We ran r2SCAN+rVV10 on triclinic C16H14CoN4O2S2 [P-1] and found that its average electron effective mass is 14.00 mₑ.
We ran r2SCAN+rVV10 on rhombohedral AmFrBr6 [R-3m] and found that its average electron effective mass is 2.00 mₑ.
We ran r2SCAN+rVV10 on monoclinic SnSr5S6 [C2/m] and found that its average electron effective mass is 0.44 mₑ.
We ran DFT (r2SCAN) on trigonal FrAlS2O8 [P-3] and found that its average electron effective mass is 0.51 mₑ.
We ran r2SCAN+rVV10 on orthorhombic ZnCd2Se2S [Cmc2_1] and found that its average electron effective mass is 0.14 mₑ.
We ran r2SCAN+rVV10 on tetragonal Rb4SiSe4 [P4_2/nmc] and found that its average electron effective mass is 0.35 mₑ.
We ran r2SCAN+rVV10 on cubic EuNaRb2Br6 [Fm-3m] and found that its average electron effective mass is 5.60 mₑ.
We ran DFT (r2SCAN) on monoclinic Hg3GeS2F6 [C2/m] and found that its average electron effective mass is 0.61 mₑ.